Calculated properties

Rh2AgGa2 [P4/mbm, tetragonal], (100) face, 10.6 Å slab | r2SCAN+D3(BJ)-ATM | workfunction: 4.50 eV
La3Co2Ga3 [C2/m, monoclinic], (010) face, 4.4 Å slab | DFT (PBEsol) | workfunction: 2.79 eV
Ti3GaC [C2/m], (110) surface, 8.9 Å film | HSE06 hybrid DFT | workfunction: 2.93 eV
Pd4Ag3, thin (101)-oriented layer, slab thickness ca. 8 Å, Miller indices {771} referred to the underlying cubic lattice | r2SCAN meta-GGA | workfunction: 4.56 eV
Fe2Zr3Si4 [C2/m], (010) surface, 7.8 Å film | DFT-LDA | workfunction: 4.30 eV
Hf4CN [Cmmm, orthorhombic], (010) face, 3.8 Å slab | DFT-LDA | workfunction: 3.39 eV
ScZn2Ga2 [I4/mmm, tetragonal], (100) face, 7.8 Å slab | HISS | workfunction: 4.33 eV
Rh2In2Sn [P-3m1, trigonal], (10-10) face, 3.8 Å slab | r2SCAN meta-GGA | workfunction: 4.28 eV